Simulation summary

compound  symmetry  case  theory  remark  result
pristine aluminum (111) substrate  -  surface Al atom (bonded to 2 Al, and to O and C of the adsorbate; 1.1 Å above the adsorbate-free surface's top heavy atom) beside the adsorbed product of the step OMe* → O* + CH3* (earlier: OMe is adsorbed alone), surface coverage 0.91 nm⁻²  RPBE ΔSCF on r2SCAN+rVV10 geometries  its lab check passed, but had no case like this; the product may have lower forms  Al 2p3/2 binding energy (referenced to the Fermi level, calibrated to one measured line) 73.03 eV; Al 2p3/2 binding energy shift relative to the substrate peak 0.39 eV
pyridine (C5H5N) on the clean (110) surface of niobium  -  molecular adsorption, coverage 0.81 nm⁻²  vdW-DF2  -  shortest bond from adsorbate N to surface Nb 2.12 Å
anatase TiO2 with 1 In for Ti and 1 Ta for Ti in 16 formula units  -  lowest arrangement found, stress-free, space group Pmm2, the ideal anatase cell's axes a ≤ b  LDA  not checked against measurements  a 3.756 Å; cell parameter along the b axis 3.765 Å; unit-cell dimension c 9.639 Å; V<sub>f</sub>.u. 34.08 Å3
monoclinic ZrO2  P21/c  Ir on Zr's site, net spin 2 μB at charge +1 and 1 μB at charge 0  HSE06  the spin is unsure  (0/+) thermodynamic transition level above the valence band edge 1.75 eV; (0/+) thermodynamic transition level below the conduction band edge 3.54 eV
fluorinated m-HfO<sub>2</sub>(-111) with 18.3 F/nm²  -  reaction Hf* + 4 F* + Si(CH3)3(OCH3)(g) → Hf vacancy + HfF3(OCH3)(g) + SiF(CH3)3(g) at a top Hf atom (originally bonded to 6 F; already out on the surface, 6.3 Å from its lattice site), reconstructed surface, 1.31 nm² cell  r2SCAN+rVV10  this method missed its lab check on which materials etch; the surface has many rebuilt forms, and lower ones may exist; the surface is metastable, as it has a lower form  energy change of the overall reaction per etched atom 2.41 eV
clean bixbyite In<sub>2</sub>O<sub>3</sub>(111) surface  -  etch step *In + *OH + HCl(g) → *In-Cl + H2O(g) (HCl turning OH into H2O; once the site has reacted with 1 HCl), 1.78 nm² surface cell  r2SCAN+rVV10  -  product In-Cl bond length (new bond) 2.73 Å
bare Pd(111)  -  reaction WCl5 → WCl4* + Cl* (dissociative adsorption), 1.05 nm² cell  RPBE//r2SCAN+rVV10  r2SCAN+rVV10 missed its lab check on barriers; its electronic state is in doubt  E<sub>a</sub> from the adsorbed state 0.16 eV; saddle-point energy relative to the separated reactants -0.53 eV; backward reaction barrier 0.05 eV
anatase TiO2 with 1 In for Ti and 1 F for O in 16 formula units  -  lowest arrangement found, stress-free, space group Pmm2, the ideal anatase cell's axes a ≤ b  GGA-PBEsol  the same calculation in r2SCAN+rVV10 missed its lab check; the cell is polar, so this may be a frozen ferroelectric's response  frequency of the a-polarised soft phonon 236 cm-1; soft-mode frequency (E ∥ b) 33 cm-1; soft-mode frequency along the c axis 283 cm-1; soft-mode share of the a-axis lattice permittivity 0.62; Δε<sub>soft</sub>/ε<sub>ion</sub> along b 0.63; Δε<sub>soft</sub>/ε<sub>ion</sub> along c 0.16